With DFT (r2SCAN), we obtain for interstitial O in amorphous In-Ga-Zn oxide (In:Ga:Zn = 1:2:1) (charge -1, with O bonded to Ga at 1.89 Å, Ga at 1.97 Å) (remark: a learned potential made the glass) a q_Bader of that O of -0.86 e.
With DFT (r2SCAN), we obtain for a-In-Ga-Zn-O (In:Ga:Zn = 3:1:2) containing an O_i defect (charge -1, with O bonded to Zn at 1.98 Å, Zn at 2.01 Å, Zn at 2.25 Å, In at 2.34 Å) (remark: a learned potential made the glass) a q_Bader of that O of -1.03 e.
With DFT (r2SCAN), we obtain for low-density amorphous InGaZnO4 (mass density 5.24 g/cm³) containing an O_i defect (defect with q = -1, O coordination: 2 × Zn (1.97, 2.01 Å) + 1 × In (2.22 Å)) (remark: a learned potential made the glass) a q_Bader of that O of -0.92 e.
With DFT (r2SCAN), we obtain for interstitial O in amorphous In2O3 (charge -1, with O bonded to In at 2.04 Å, In at 2.17 Å, In at 2.22 Å) (remark: a learned potential made the glass) a q_Bader of that O of -1.14 e.